DFT results

| crystal | theory | valence band offset ΔE_v (positive if lower in SiO2) [eV] | conduction band offset ΔE_c (positive if lower in SiO2) [eV] |
|---|---|---|---|
| tetragonal InGaAs2(100) [zincblende (110)]/SiO2(100) (I-42d) stack | r2SCAN+rVV10 with HSE06 band edges | 4.50 | -2.77 |